a-SiO$_{2}$ slab with 4.1 surface OH per nm², reaction O-H* + HfCp(NMe2)3 → O-Hf(C5H5)(NMe2)2* + HNMe2 (HfCp(NMe2)3 = (cyclopentadienyl)tris(dimethylamido)hafnium) at a full inhibitor layer of butyltrihydroxysilane (bound by Si(nBu)(OH)3 + H* → SiC4H11O2* + H2O; 2.8 per nm²), 1.45 nm² cell / r2SCAN+rVV10 (remark: not checked against measurements; an unconfirmed saddle; one patch of a glass that a learned potential made; the slab has a lower form) / TS energy relative to separated reactants 0.18 eV / energy barrier with respect to the adsorbed state 1.17 eV / TS energy on the inhibited surface relative to that on the uninhibited surface, each at its best site 1.77 eV